Q: What does PBEsol give for BiGaPt2Zr2 (I-42d) ((110) in-plane biaxial strain of -1%)?
A: The hole mass (harmonic mean over directions) is 0.523 m_e, the energy relative to the unstrained cell is 3.124 meV/atom and the mean in-plane stress, positive in tension is -2.436 GPa.

Task: estimate the r²SCAN result for Zn2Mg2HgSeTe4 (Cm) ((010) in-plane biaxial strain of +1%).
Answer: hole mass (harmonic mean over directions) 0.249 m_e, energy relative to the unstrained cell 1.482 meV/atom and mean in-plane stress, positive in tension 0.787 GPa

Q: What does PBEsol give for C6H12N2S4Sn (C2/c) (remark: doubtful)?
A: The hole mass (harmonic mean over directions) is 4.246 m_e.

Q: What does PBEsol give for Sr4N2HCl (R-3m) (remark: doubtful)?
A: The hole mass (harmonic mean over directions) is 2.801 m_e.

Q: What does r²SCAN give for Pb6Zn4Se4TeS5 (Pm)?
A: The hole mass (harmonic mean over directions) is 0.604 m_e.

Q: What does HLE17 give for Nb2TaSe6H3 (Cc)?
A: The hole mass (harmonic mean over directions) is 1.106 m_e.

Q: What does WC give for SnO (Pca21)?
A: The hole mass (harmonic mean over directions) is 0.883 m_e.

Q: What does rSCAN give for CH2N4 (P1) (remark: doubtful)?
A: The hole mass (harmonic mean over directions) is 2.378 m_e.

Q: What does r2SCAN+SOC give for Zn3Be2S3Te2 (R3m) ([0001], [1-100] shear strain component = +5.4%)?
A: The hole mass (harmonic mean over directions) is 0.290 m_e.

Q: What does r²SCAN give for NaNbWO6 (P-421m) (-0.5% biaxial strain in the (001) plane)?
A: The hole mass (harmonic mean over directions) is 3.176 m_e, the energy relative to the unstrained cell is 0.659 meV/atom and the mean in-plane stress, positive in tension is -1.458 GPa.

Q: What does r²SCAN give for Hf2FeKO6 (Amm2) (remark: not the ground state)?
A: The hole mass (harmonic mean over directions) is 1.782 m_e and the largest spin moment on one atom is 4.029 μB.

Task: estimate the PBEsol result for Na3Ba3Sb2Bi (P-62m) ([11-20], [0001] shear strain component = +1.2%).
Answer: hole mass (harmonic mean over directions) 0.203 m_e, energy relative to the unstrained cell 0.366 meV/atom and shear stress 0.287 GPa

Q: What does r²SCAN give for Be3Cd2Se5 (I-4m2)?
A: The hole mass (harmonic mean over directions) is 0.373 m_e.

Task: estimate the PBEsol result for Ba2AsH (P4/nmm).
Answer: hole mass (harmonic mean over directions) 0.336 m_e, shear modulus (Hill average) 19.55 GPa, Young's modulus (Hill average) 49.70 GPa, elastic constant C11 62.15 GPa and elastic constant C12 24.55 GPa

Q: What does r2SCAN+D3(BJ) give for C7H6Cl4N2O2 (Cc) (at 4 GPa) (remark: doubtful: two programs disagree under rVV10)?
A: The hole mass (harmonic mean over directions) is 4.973 m_e.

Task: estimate the PBEsol result for VNbLi2S4 (P-6m2).
Answer: hole mass (harmonic mean over directions) 0.826 m_e, shear modulus (Hill average) 63.64 GPa, Young's modulus (Hill average) 153.7 GPa, elastic constant C11 202.0 GPa and elastic constant C12 51.78 GPa

Task: estimate the PBEsol result for ZnHgBe2TeSe3 (Cm) ((001) in-plane biaxial strain of +0.8%).
Answer: hole mass (harmonic mean over directions) 0.241 m_e, energy relative to the unstrained cell 0.917 meV/atom and mean in-plane stress, positive in tension 0.854 GPa

Q: What does r²SCAN give for ScHOSe (P21/m) (same cell size and shape as LuHOSe) (remark: doubtful)?
A: The hole mass (harmonic mean over directions) is 0.733 m_e.

Task: estimate the r2SCAN+D3(BJ) result for C4O6 (P21/c) (remark: doubtful).
Answer: hole mass (harmonic mean over directions) 5.030 m_e

Q: What does r²SCAN give for Si3CS8 (C2)?
A: The hole mass (harmonic mean over directions) is 1.310 m_e, the shear modulus (Hill average) is 13.33 GPa, the Young's modulus (Hill average) is 34.42 GPa, the Poisson's ratio (Hill average) is 0.291 and the longitudinal speed of sound in a polycrystal is 4.759 km/s.

Task: estimate the r2SCAN-L result for BeO (P42/mnm) (-3% uniaxial strain along [100], other dimensions held).
Answer: hole mass (harmonic mean over directions) 3.773 m_e, energy relative to the unstrained cell 7.481 meV/atom and uniaxial stress, positive in tension -10.37 GPa

Task: estimate the SCAN+rVV10 result for IrTeF (P3m1).
Answer: hole mass (harmonic mean over directions) 0.394 m_e

Task: estimate the PBEsol result for SnPd2S6 (C2/m) (same cell size and shape as Pd2GeS6).
Answer: hole mass (harmonic mean over directions) 0.866 m_e

Q: What does r²SCAN give for LuZrSbO6 (P312) (remark: doubtful)?
A: The hole mass (harmonic mean over directions) is 2.251 m_e.